DFT results

According to r2SCAN, V2Ru5AlB2 in P4/mbm has a mean spins by Hirshfeld partitioning (V) of 0.59 μB. According to r2SCAN, TiCoIrZn in F-43m has a mean spins by Hirshfeld partitioning (Co) of 1.12 μB.